Calculated properties

* 4H-SiC in P63mc, Cu on C's site, on the 2a site with 4 Si neighbours at a mean 1.89 Å: hybrid DFT (HSE06) dNN(Cu–Si) at q = +3 2.28 Å, displacement of Cu from the lattice site in charge state +3 0.54 Å, dNN(Cu–Si) at q = +2 2.16 Å, displacement of Cu from the lattice site in charge state +2 0.29 Å, dNN(Cu–Si) at q = +1 2.15 Å, displacement of Cu from the lattice site in charge state +1 0.22 Å